DFT-HSE06 predicts that TiIr (P4/mmm) (-1.6% uniaxial strain along [001]) has a density of states within about 0.2 eV of the Fermi level of 0.603 states/eV per atom, a mean Fermi velocity of 5.561 10⁵ m/s and a uniaxial stress, positive in tension of -3.863 GPa.
rev-vdW-DF2 gives TaPtSe4 (#164) a density of states within about 0.2 eV of the Fermi level of 0.392 states/eV per atom.